Simulation summary

When HfTiRu2O8 (P2/m) (+2.4% uniaxial strain along [100]) is calculated with DFT (PBE), the strain energy Es is 2.296 meV atom⁻¹ and the uniaxial stress (tension positive) is 2.811 GPa.